Calculated properties

Mo6CoRh (Pm-3)
functional: BLYP
remark: doubtful: it includes the strain energy of another functional's geometry
energy of mixing from Mo3Rh and Mo3Co in the Pm-3n structure: 4.279 meV/atom